When a surface O atom (bonded to 4 La; 0.6 Å below the adsorbate-free surface's top heavy atom) beside intact adsorbed pyridine on bare hexagonal La2O3(0001) (coverage 0.83 per nm²) is calculated with r2SCAN ΔSCF on r2SCAN+rVV10 geometries (remark: its lab check passed, but had no case like this; the substrate's O line converged slowly), the O 1s BE shift from the substrate line (initial-state part only) is -0.20 eV.

We ran r2SCAN ΔSCF on r2SCAN+rVV10 geometries on an O atom (in C8H24N4O3Ta; bonded to 2 O) of the adsorbed product of the step O-Ta(NMe2)4* + O3 → O-Ta(NMe2)3(NMeCH2-OOOH)* (earlier: Ta(NMe2)5 binds at O-H and loses NMe2 as HNMe2) on (101) face of alpha-cristobalite SiO$_2$ carrying 4.9 hydroxyls per square nanometre as single silanols (adsorbed at a surface density of 0.61 × 10¹⁴ per cm²) (remark: not checked against measurements; the product may have lower forms) and found that its initial-state part of the O 1s shift (relative to O bonded to 2 O in gaseous O3) is -4.46 eV.